Computed values

Task: estimate the r²SCAN+D3(BJ)+SOC result for HgCd3Sb4As4 in R3m, rhombohedral (biaxial ε_∥ = +3%, (0001) plane).
Answer: cell volume per atom 25.7 Å3/atom

Task: estimate the rev-vdW-DF2 result for SnPbSSe in R3m, rhombohedral (under 2 GPa pressure).
Answer: cell volume per atom 26.8 Å3/atom

Task: estimate the HSE06 hybrid DFT result for BiAl6Ba2Sb in Amm2, orthorhombic.
Answer: cell volume per atom 26.3 Å3/atom

Task: estimate the HSE06+D3(BJ) result for BiAsSe in C2/m, monoclinic (under 1 GPa pressure).
Answer: cell volume per atom 25.4 Å3/atom

Task: estimate the PET-OMAD-S+D3(BJ) (machine-learned potential) result for GaIn2TeSe2 in P3m1, trigonal (uniaxial strain ε = +0.8% along [11-20]).
Answer: cell volume per atom 27.6 Å3/atom

Q: What does r2SCAN meta-GGA give for AlSc2Ga2N5 in R3m, rhombohedral (under 9 GPa pressure)?
A: The cell volume per atom is 9.6 Å3/atom.

Q: What does r²SCAN-L give for Ag4SeS3 in Pm, monoclinic?
A: The cell volume per atom is 20.4 Å3/atom.

Task: estimate the rVV10 result for W4SeS3Te4 in Pm, monoclinic.
Answer: cell volume per atom 22.8 Å3/atom

Task: estimate the r2SCAN meta-GGA result for BaZn2GeAl in I4mm, tetragonal.
Answer: cell volume per atom 22.0 Å3/atom

Q: What does PET-OMAD-S (machine-learned potential) give for NbTa2 in C2/m, monoclinic?
A: The cell volume per atom is 17.6 Å3/atom.

Q: What does SevenNet-l3i5 (machine-learned potential) give for Ti4Mo in I4/m?
A: The cell volume per atom is 16.6 Å3/atom.

Task: estimate the HSE06 hybrid DFT result for Li2GeSe3 in Imm2.
Answer: cell volume per atom 23.6 Å3/atom